r2SCAN+rVV10 gives Fm-3m NbN(100) on Pnma CaSc2O4(001) (remark: this method failed a lab check: work of separation) an interface separation energy of 1.94 J/m². r2SCAN+rVV10 predicts that LuNi2B2C (space group I4/mmm) has a W_ad on Cu(001) (r²SCAN+rVV10) of 3.65 J/m² and a wetting ratio W_ad/2γ with Cu(001) (r²SCAN+rVV10) of 0.89. r2SCAN+rVV10 gives WSe2 (0001) (P63/mmc) on ScAlN2 (010) (Pmc21) [wurtzite (10-10)], lattice match 2 an interface separation energy of 0.679 J/m², a d_min (film–substrate) of 2.89 Å and an interfacial dipole of 0.483 eV. r2SCAN+rVV10 gives CuTe (001) (Pmmn) on GaP (110) (F-43m) a d_min (film–substrate) of 3.55 Å and an interfacial dipole of -0.372 eV.